First-principles data

1. La3 Pt2 Zn4 [C2/m], Ni-on-Pt substitution, substituted fraction x = 1/6: DFT-r2SCAN density of electronic states g(E) within roughly 0.4 eV on either side of the Fermi level 0.710 states/eV per atom
2. triclinic CuWO4 [P-1], Nb-on-W substitution, substituted fraction x = 1/4: DFT-r2SCAN (remark: not the ground state; doubtful: two programs disagree under PBEsol) energy of substitution -0.25 eV
3. Al1 Ga3 P1 Sb3 [P3m1], (11-20)-oriented surface, 8.4 Å thick: DFT-HSE06 theoretical band gap E_g 1.51 eV
4. Li2MgZnN2 [R3m], (11-20) surface, 3.5 Å film: DFT-r2SCAN surface energy 1.09 J/m2
5. Co2 Cu1 Ni1 [R3m], (11-20)-oriented surface, 7.4 Å thick: HSE12s density of electronic states g(E) within roughly 0.2 eV on either side of the Fermi level 0.227 states/eV per atom, spin polarization near the Fermi level 27.75 %, highest spin moment of any atom 2.403 μ_B
6. K1 Pt1 Rb1 Te2 [Imm2]: DFT-PBEsol E_f -0.78 eV/atom
7. Ba1 P2 Pt1 [P2/m], Cu-on-Pt substitution, substituted fraction x = 1/8: DFT-r2SCAN energy of substitution 1.87 eV
8. IrPt3 [P4/nmm], (100) surface, 4.1 Å film: HSEsol density of electronic states g(E) within roughly 0.2 eV on either side of the Fermi level 1.231 states/eV per atom